DFT results

According to r2SCAN+rVV10, Th5Bi3 (P63/mcm) has a free-carrier plasma frequency of 2.77 eV, a vF,rms of 2.73 ×10⁵ m/s, a resistivity–mean free path product (ρλ) of 21.1 ×10⁻¹⁶ Ω m², a ħω_p,min of 2.14 eV, a highest plasma frequency ωp in any direction of 3.72 eV and a ρ0λ along the best axis of 13.8 ×10⁻¹⁶ Ω m².
At the DFT (r2SCAN) level, Pd9Cu2Sn (P4/mmm) shows a free-carrier plasma frequency of 3.62 eV, a vF,rms of 2.91 ×10⁵ m/s, a resistivity–mean free path product (ρλ) of 13.6 ×10⁻¹⁶ Ω m², a ħω_p,min of 3.06 eV, a highest plasma frequency ωp in any direction of 3.87 eV and a ρ0λ along the best axis of 11.8 ×10⁻¹⁶ Ω m².
At the DFT (r2SCAN) level, RhPd3 (I4/mmm) shows a free-carrier plasma frequency of 6.04 eV, a vF,rms of 5.08 ×10⁵ m/s, a resistivity–mean free path product (ρλ) of 8.05 ×10⁻¹⁶ Ω m², a ħω_p,min of 5.17 eV, a highest plasma frequency ωp in any direction of 6.43 eV and a ρ0λ along the best axis of 7.21 ×10⁻¹⁶ Ω m².
According to DFT (r2SCAN), LiTaIr2 (Fm-3m) has a free-carrier plasma frequency of 1.38 eV, a vF,rms of 4.48 ×10⁵ m/s and a resistivity–mean free path product (ρλ) of 125 ×10⁻¹⁶ Ω m².
According to DFT (r2SCAN), NiZnP (F-43m) has a free-carrier plasma frequency of 6.52 eV, a vF,rms of 7.22 ×10⁵ m/s and a resistivity–mean free path product (ρλ) of 8.53 ×10⁻¹⁶ Ω m².
At the DFT (r2SCAN) level, Zr3In (I4/mmm) shows a free-carrier plasma frequency of 3.69 eV, a vF,rms of 3.69 ×10⁵ m/s, a resistivity–mean free path product (ρλ) of 14.6 ×10⁻¹⁶ Ω m², a ħω_p,min of 2.29 eV, a highest plasma frequency ωp in any direction of 4.21 eV and a ρ0λ along the best axis of 11.4 ×10⁻¹⁶ Ω m².
At the DFT (r2SCAN) level, LiNi2P2 (I4/mmm) shows a free-carrier plasma frequency of 4.51 eV, a vF,rms of 4.53 ×10⁵ m/s, a resistivity–mean free path product (ρλ) of 11.3 ×10⁻¹⁶ Ω m², a ħω_p,min of 4.42 eV, a highest plasma frequency ωp in any direction of 4.55 eV and a ρ0λ along the best axis of 11.0 ×10⁻¹⁶ Ω m².
According to DFT (r2SCAN), Ca7Al3N2 (Cmmm) has a free-carrier plasma frequency of 3.05 eV, a vF,rms of 4.38 ×10⁵ m/s, a resistivity–mean free path product (ρλ) of 24.1 ×10⁻¹⁶ Ω m², a ħω_p,min of 2.43 eV, a highest plasma frequency ωp in any direction of 3.37 eV and a ρ0λ along the best axis of 19.8 ×10⁻¹⁶ Ω m².
According to r2SCAN+rVV10, BaAgBi (P-6m2) has a free-carrier plasma frequency of 0.81 eV, a vF,rms of 6.22 ×10⁵ m/s, a resistivity–mean free path product (ρλ) of 540 ×10⁻¹⁶ Ω m², a ħω_p,min of 0.35 eV, a highest plasma frequency ωp in any direction of 0.96 eV and a ρ0λ along the best axis of 397 ×10⁻¹⁶ Ω m².
According to DFT (r2SCAN), MnAuAsO (P4/nmm) has a free-carrier plasma frequency of 3.24 eV, a vF,rms of 4.22 ×10⁵ m/s, a resistivity–mean free path product (ρλ) of 21.2 ×10⁻¹⁶ Ω m², a ħω_p,min of 0.35 eV, a highest plasma frequency ωp in any direction of 3.96 eV and a ρ0λ along the best axis of 14.2 ×10⁻¹⁶ Ω m².
At the DFT (r2SCAN) level, Sr2NiRhZn6 (Fm-3m) shows a free-carrier plasma frequency of 3.71 eV, a vF,rms of 6.13 ×10⁵ m/s and a resistivity–mean free path product (ρλ) of 24.5 ×10⁻¹⁶ Ω m².
At the DFT (r2SCAN) level, Ta2GeB (P63/mmc) shows a free-carrier plasma frequency of 4.71 eV, a vF,rms of 5.37 ×10⁵ m/s, a resistivity–mean free path product (ρλ) of 13.2 ×10⁻¹⁶ Ω m², a ħω_p,min of 3.75 eV, a highest plasma frequency ωp in any direction of 6.20 eV and a ρ0λ along the best axis of 8.29 ×10⁻¹⁶ Ω m².